Computed values

- Ce-substituted beta-Ga₂O₃ (C2/m, Ga-site fraction 1.67%, dopant concentration 6.3×10²⁰ cm⁻³), neutral dopant in a periodic supercell, site coordinated by 6 O, undoped r2SCAN lattice parameters, without SOC: TASK on r2SCAN geometries (remark: not checked against measurements; dopant states pin the Fermi level, so the carrier count is an estimate) share of the conduction band edge on Ce 0.3 %, spin splitting of the conduction band edge (minority minus majority) 0.003 eV